Calculated properties

According to DFT (r2SCAN), TaZrScO$_{6}$ [P-31c] (same cell size and shape as ScTiTaO$_{6}$) has a θ$_{D}$^el of 568.9 K.